First-principles data

DFT (PBE) run on InGa2Al3N6 (No. 8), substitutional Zn on the Ga site (Zn_Ga) (site 2 of 2), sublattice concentration 1/6 (remark: doubtful: the moment doesn't fit the electron count, so bands are partly filled on this k-mesh) finished: net μ_spin per cell = 0.689 Bohr magnetons, maximum local spin moment = 0.119 Bohr magnetons
DFT (PBE) run on low-temperature Mn4Al11, substitutional Mo on the Mn site (Mo_Mn) (site 1 of 2), sublattice concentration 1/8 (remark: doubtful: the moment doesn't fit the electron count, so bands are partly filled on this k-mesh) finished: net μ_spin per cell = 3.112 Bohr magnetons, maximum local spin moment = 1.576 Bohr magnetons